Calculated properties

Formula & Space group & System & Method & Remark & Result \\
\hline
Pd2Si & P-62m & antisite disorder, long-range order parameter 0.76, where 1 is ordered and 0 random, atoms at rest, averaged over directions & PBEsol + Kubo-Greenwood & not checked against measurements; part may come from the host's own distortion; the lattice partly rebuilt itself on relaxing; a cell changed shape, which a film might not allow; not fully relaxed & ρ0 137 μΩ cm \\
InGaZnO4 in a low-density amorphous state at 4.75 g/cm³ & - & O atom (bonded to 1 In, 1 Ga and 1 Zn; 3.97 Å from the defect) at interstitial H (charge -1; as a hydroxyl; nearest metals Ga at 2.3 Å, Zn at 2.5 Å, Ga at 2.7 Å, Ga at 2.8 Å and Zn at 3.0 Å) & LAK on r²SCAN geometries & such values missed their lab check; a learned potential made the glass; it may ionize in a larger cell; metals trap two of the electrons, and in HSE06 such forms are almost never as stable as charge +1; includes a lasting rearrangement of the glass & ¹⁷O NMR quadrupolar coupling parameter C_Q 4.68 MHz \\
the gas-phase silylation AlF3 + SiHCl3 → Al(SiCl3)F2 + HF & - & - & ωB97X-D3(BJ) & - & reaction entropy change ΔS at 298 K and a pressure of 1 bar -2.6 J/(mol K); vibrational zero-point term in ΔrH -2.8 kJ mol⁻¹ \\
NbC & Fm-3m & Al on C's site, rich limits set by the pure elements or spontaneous vacancies, ignoring other compounds & optB86b-vdW on r²SCAN geometries & not checked against measurements & solution energy of Al under Nb-rich conditions, relative to bulk Al 4.39 eV; solution energy of Al under C-rich conditions, relative to bulk Al 4.52 eV \\
4-atom tantalum cluster on an unsupported MoS2 monolayer with one out of 16 upper-layer S atoms missing & - & unreacted with the surface & r²SCAN+rVV10 & this method missed its lab check; rests on an intact structure that is metastable against reacting with the surface; the flat form isn't level & energy of the heaped or upright form less the flat-lying form 0.89 eV \\
hexagonal gallium mononitride & - & F_i center, in its lowest form at each charge & DD-r²SCAN & not checked against measurements & trace of the relaxation volume tensor for q = +1, EF at the VBM 11.2 Å^3; relaxation volume for q = +1, EF at the CBM 17.2 Å^3; change in formation energy per unit tensile biaxial strain in the (001) plane for charge state +1 with the Fermi level at the valence band maximum -99 meV/%; dE_f/dε for uniaxial stress ∥ [100] (ε > 0 in tension, q = +1, EF = E_VBM, min. over orientations) -45 meV/%; upper limit over orientations of the formation energy vs. tensile strain slope, uniaxial stress along [100], charge +1, Fermi energy at the valence band edge -28 meV/% \\
Ru in place of one Si atom 1.9 Å below the Si-terminated PtSi(011) surface & - & axes b < a < c, Ru relaxes off the site & rev-vdW-DF2 & a whole plane shifted sideways, so it may depend on the slab's size; metastable, as a structure with a displaced host atom lies lower & vertical offset of Ru above the highest atoms of the clean substrate -2.32 Å; shift of Ru from its lattice site 1.29 Å; nearest Ru–Si separation 2.32 Å; nearest Ru–Pt separation 2.66 Å; Bader effective charge of Ru -0.35 e; maximum displacement of the host atoms 0.96 Å \\
a free-standing (001) film of 8 cation layers cut from polar orthorhombic (Pca21) HfO2 & - & polar axis c, in-plane lattice relaxed, with areas as cut, bare, faces named by its polarization as cut & HSE06 on r²SCAN+rVV10 geometries & not checked against measurements; the film left that phase as it relaxed, and what it became depends on the search; the k-mesh can miss a band edge & ionisation energy of the positively polarised face 8.46 eV; ionisation energy I of the surface with negative bound charge 8.46 eV; EA of the positively polarized surface 2.90 eV; χ (P⁻ surface) 2.90 eV; calculated Eg (counting any surface states) 5.56 eV \\
the fcc Ir(111) / 11 atomic planes of Ta-terminated rock-salt TaN(111) / fcc Ir(111) junction & - & listed from the bottom up, matched at 4:3:4 surface cells, strained by up to 0.7%, each crystal's close-packed rows turned from the last one's by 30° then 30°, the two leads twinned & LAK + Landauer transport & the same calculation in r2SCAN missed its lab check on sharp joins of pure metals; an idealized interface & AR 1.83 fΩ m²; mean electron reflection probability 77.2 %; Landauer conductance per unit area 0.4226 ×10¹⁵ S/m² \\
the gas-phase reaction Cu(hfac)2 + H2O → Cu(OH)(hfac) + Hhfac & - & hfac: hexafluoroacetylacetonato & ωB97M(2)//PBE0-D3(BJ) & not checked against measurements & ΔrH(298 K) 122.1 kJ mol⁻¹ \\
gas-phase dissociative electron attachment e⁻ + WO2Me → WO2 + CH3⁻ & - & - & ωB97M-V//ωB97X-D3(BJ) & not checked against measurements; spin-contaminated & thermochemical threshold at 0 K 3.37 eV \\
single In adatom on a defect-free, free-standing h-BN monolayer & - & at the transition state for passing through & r²SCAN+rVV10 & - & distance of the atom from the monolayer mid-plane 0.64 Å; QB(In) 1.18 e; m_Hirshfeld(In) 0.06 μ_B; total magnetization 1 μ_B; nearest-neighbor In–N distance 2.03 Å; nearest-neighbor In–B distance 2.12 Å \\